DFT results

Formula & System & Theory & Remark & Hirshfeld spin population of V, N↑ − N↓ [Bohr magnetons] & Spin moment of the whole cell (N↑ − N↓) [Bohr magnetons] \\
\hline
one V atom on free-standing graphene with a six-atom hole (one ring) & where it lands & r²SCAN+rVV10 & the spin state depends on the k-mesh & 2.31 & 1.98 \\